Task: estimate the HISS result for the (11$\bar{2}$0) surface plane of FeCo$_{3}$ (R$\bar{3}$m) (7.4 Å film).
Answer: density of states within about 0.2 eV of the Fermi energy 0.160 states/eV per atom, spin polarization around the Fermi energy 54.53 % and largest local spin magnetic moment μ$_{spin}$ 3.370 Bohr magnetons

Task: estimate the DFT-LDA result for NbMo$_{2}$ (P$\bar{3}$m1) (remark: doubtful: it includes the strain energy of another functional's geometry).
Answer: ΔE$_{f}$ -0.1 eV atom⁻¹

Task: estimate the HSE result for the (0 0 1) surface plane of MnGeO$_{3}$ (C2/c) (7.7 Å film) (remark: not the ground state).
Answer: magnetic moment 1.0 μ_B/atom

Task: estimate the HISS result for the (1 0 0) surface plane of RhPd$_{5}$ (Cmmm) (7.7 Å film).
Answer: calculated electronic band gap 0.0 eV

Q: What does HSE give for K$_{2}$HfH$_{6}$ (P$\bar{6}$2m)?
A: The harmonic average of the effective mass of holes over crystal directions is 2.209 m0.

Q: What does PET-MAD-S 1.6 (machine-learned potential) give for the (1 1 1) surface plane of Fr$_{2}$TaCl$_{6}$ (Fm$\bar{3}$m) (18.0 Å film)?
A: The specific surface energy is 0.1 J/m2.

Task: estimate the HSE result for In substituting for Sn in SnGe2Si9 (Cm) (1 in 4).
Answer: calculated largest spacing between adjacent energy levels near the Fermi level 0.397 eV and calculated energy of the lowest unoccupied state relative to the highest occupied state 0.000 eV

Q: What does GGA-PBEsol give for Sc$_{4}$CuAg$_{3}$O$_{8}$ (R$\bar{3}$m)?
A: The cell volume per atom is 13 A^3/atom.